DFT results

a V_O carrying 2 extra H atoms near the HfO2/GaN(0001) heterointerface (Ga-face (0001) GaN/a-HfO2 interface 1, 0.8 Å into the HfO2) was studied in r2SCAN (remark: one site in one model; includes a wider rearrangement of the stack; not checked against measurements), where its binding energy (positive if bound) relative to 2 separate atoms of interstitial H 4.6 Å into the amorphous HfO2 (Fermi level at the CBM of GaN) equals 0.82 eV.